Calculated properties

## Bi₂SbTe₃ (#164)
r²SCAN+D4 results
elongation of the equilibrium morphology: 1
equilibrium crystal shape (ECS) flatness: 3.33
relative area of the most exposed facet family in the Wulff construction: 61 %
Wulff-shape surface energy Σγ_hkl A_hkl/ΣA_hkl: 0.25 J m⁻²
formation energy of a 5 nm nanoparticle: -0.126 eV atom⁻¹
sphericity of the equilibrium crystal shape: 0.72

## Zr7W2Ge2C8 (P63/mmc)
r2SCAN results
ρ_calc: 8.12 g/cm3
energy above the lowest-energy combination of other phases: 80 meV atom⁻¹
cohesive energy of the solid: 7.23 eV atom⁻¹
total density of states (TDOS) at EF: 0.28 per eV per atom

## Ba₂IrAu₂ (#63)
r2SCAN results
ρ_calc: 9.88 g/cm3
energy above the lowest-energy combination of other phases: 228 meV atom⁻¹
cohesive energy of the solid: 4.05 eV atom⁻¹
total density of states (TDOS) at EF: 0.40 per eV per atom

## Ga16V2O29 (P321)
HSE06 results
computed direct gap Eg^dir: 4.77 eV
computed energy gap including spin-orbit interaction: 4.77 eV

## Cu₂₉Be₃Ge₄ (#12)
r2SCAN results
ΔHf: -0.01 eV atom⁻¹

## KAg2SbS4 (I-42m)
r²SCAN+rVV10 results
ρ_calc: 4.26 g/cm3
energy above the lowest-energy combination of other phases: 8 meV atom⁻¹
cohesive energy of the solid: 3.27 eV atom⁻¹

## (NH₄)₃RbSn₄Cl₁₂ (#1)
r2SCAN results
magnetic moment per atom: 0.00 μB/atom

## Tl3YO6 (Ia-3), (111) surface
r2SCAN results
IP: 6.18 eV

## Ni4AgBi5 (Cmcm)
r²SCAN+rVV10 results
volume per atom: 20.2 Å^3/atom

## Pd5AuSn2 (Immm)
r2SCAN results
ΔHf: -0.42 eV atom⁻¹

## Ru₂O₃ (#167)
HSE06 results
ΔHf: -0.90 eV atom⁻¹

## Co₄Pt₄Cu (#12)
r2SCAN results
ΔHf: -0.04 eV atom⁻¹